Simulation summary

Within LAK on r²SCAN+rVV10 geometries, phosphorus-doped 2H-WSe2 (P63/mmc) at a doping concentration of 2.0×10²¹ cm⁻³ (6.25% of Se sites) (non-SOC calculation, bulk layered phase, ordered array of charge-neutral dopants, undoped lattice constants from r2SCAN+rVV10) (remark: not checked against measurements; the sampled k-points may miss some valleys) is found to have a valence band maximum relative to the Fermi level in the undoped crystal with the same hole density and a uniform neutralising background of 0.478 eV.

Within LAK on r²SCAN geometries, SiGe (F-43m) with In on 1.56% of the Ge sites (3.7×10²⁰ cm⁻³) (ordered alloy, periodic array of neutral dopants, at the undoped r2SCAN lattice, no spin-orbit coupling) (remark: not checked against measurements) is found to have a valence band maximum relative to the Fermi level in the undoped crystal with the same hole density and a uniform neutralising background of 0.187 eV.

Within r2SCAN, the F-43m SiGe host with gallium incorporated at 1.56% of the germanium lattice positions (3.7×10²⁰ cm⁻³) (ordered alloy, neutral dopants in a periodic supercell, undoped r2SCAN lattice parameters, without SOC) (remark: not checked against measurements) is found to have an E_F depth below E_V (undoped host in the RBA, same hole density p) of 0.190 eV and a N(E_F) of the undoped host with rigid bands at the same hole concentration of 3e+21 per eV per cm³.

Within r²SCAN on r²SCAN+rVV10 geometries, niobium-doped 2H-MoSe2 (P63/mmc) at a doping concentration of 2.0×10²¹ cm⁻³ (12.5% of Mo sites) (non-SOC calculation, bulk layered phase, ordered array of charge-neutral dopants, undoped lattice constants from r2SCAN+rVV10) (remark: not checked against measurements; the sampled k-points may miss some valleys) is found to have a valence band maximum relative to the Fermi level in the undoped crystal with the same hole density and a uniform neutralising background of 0.464 eV.

Within LAK on r²SCAN geometries, boron-doped 4H-SiC (P6_3mc) containing 1.3×10²¹ cm⁻³ of substitutional B_Si (2.78% of that sublattice) (periodic supercell, dopant charge state q = 0, h site next to 4 C, undoped r2SCAN cell parameters, site point group 3m, SOC not included) (remark: not checked against measurements; another form is close in energy, and other methods may prefer it) is found to have a valence band maximum relative to the Fermi level in the undoped crystal with the same hole density and a uniform neutralising background of 0.199 eV.

Within TASK on r²SCAN geometries, the F-43m GaAs host with magnesium incorporated at 1.56% of the gallium lattice positions (3.4×10²⁰ cm⁻³) (neutral dopants arranged periodically, fixed undoped r2SCAN cell, without spin-orbit interaction) (remark: not checked against measurements) is found to have a valence band maximum relative to the Fermi level in the undoped crystal with the same hole density and a uniform neutralising background of 0.151 eV.

3C-SiC (F-43m) containing 1.8×10²¹ cm⁻³ of substitutional B_Si (3.7% of the Si sublattice) (neutral dopants arranged periodically, fixed undoped r2SCAN cell, without spin-orbit interaction) was studied in r2SCAN (remark: not checked against measurements), where its ε_v − ε_F equals 0.197 eV and its E_C − E_F equals 1.886 eV.

Within r2SCAN, Ge (Fd-3m) doped with 1.85 at.% substitutional B (8.1×10²⁰ cm⁻³) (regularly spaced neutral dopants, constrained to the pristine r2SCAN cell, no SO coupling, CBM assigned to the L point) (remark: not checked against measurements) is found to have a valence band maximum relative to the Fermi level in the undoped crystal with the same hole density and a uniform neutralising background of 0.363 eV.

Within r2SCAN, Si3Ge (P-4m2) with In on 2.08% of the Si sites (7.5×10²⁰ cm⁻³) (ordered alloy, periodic array of neutral dopants, site beside 2 Si and 2 Ge, at the undoped r2SCAN lattice, site symmetry mm2, no spin-orbit coupling) (remark: not checked against measurements; another form is close in energy, and other methods may prefer it) is found to have a valence band maximum relative to the Fermi level in the undoped crystal with the same hole density and a uniform neutralising background of 0.284 eV.

Ge (Fd-3m) with Al on 0.781% of the Ge sites (3.4×10²⁰ cm⁻³) (periodic array of neutral dopants, at the undoped r2SCAN lattice, no spin-orbit coupling, conduction band edge taken at L) was studied in r2SCAN (remark: not checked against measurements), where its valence band maximum relative to the Fermi level in the undoped crystal with the same hole density and a uniform neutralising background equals 0.214 eV.

Within LAK on r²SCAN geometries, the F-43m SiGe host with gallium incorporated at 3.12% of the silicon lattice positions (7.3×10²⁰ cm⁻³) (ordered alloy, neutral dopants in a periodic supercell, undoped r2SCAN lattice parameters, without SOC) (remark: not checked against measurements) is found to have an ε_v − ε_F of 0.278 eV and an E_C − E_F of 1.323 eV.

Within TASK on r²SCAN+rVV10 geometries, P-substituted 2H-WS2 (P63/mmc, 2.08% of S replaced, N_P = 7.7×10²⁰ cm⁻³) (non-SOC calculation, bulk layered phase, ordered array of charge-neutral dopants, undoped lattice constants from r2SCAN+rVV10) (remark: not checked against measurements) is found to have an ε_v − ε_F of 0.412 eV and an E_C − E_F of 1.696 eV.

F-43m SiGe with [Al_Si] = 1.5×10²¹ cm⁻³ (6.25% of Si sites) (ordered alloy, neutral dopants in a periodic supercell, undoped r2SCAN lattice parameters, without SOC) was studied in TASK on r²SCAN geometries (remark: not checked against measurements), where its ε_v − ε_F equals 0.461 eV and its E_C − E_F equals 1.495 eV.

the F-43m SiGe host with gallium incorporated at 3.7% of the germanium lattice positions (8.7×10²⁰ cm⁻³) (ordered alloy, neutral dopants in a periodic supercell, undoped r2SCAN lattice parameters, without SOC) was studied in HSE06 on r²SCAN geometries (remark: not checked against measurements), where its valence band maximum relative to the Fermi level in the undoped crystal with the same hole density and a uniform neutralising background equals 0.334 eV.

Within LAK on r²SCAN geometries, GaAs (F-43m) with Mg on 3.12% of the Ga sites (6.9×10²⁰ cm⁻³) (periodic array of neutral dopants, at the undoped r2SCAN lattice, no spin-orbit coupling) (remark: not checked against measurements) is found to have a valence band maximum relative to the Fermi level in the undoped crystal with the same hole density and a uniform neutralising background of 0.221 eV.

the F-43m SiGe host with boron incorporated at 1.56% of the germanium lattice positions (3.7×10²⁰ cm⁻³) (ordered alloy, neutral dopants in a periodic supercell, undoped r2SCAN lattice parameters, without SOC) was studied in TASK on r²SCAN geometries (remark: not checked against measurements), where its valence band maximum relative to the Fermi level in the undoped crystal with the same hole density and a uniform neutralising background equals 0.213 eV.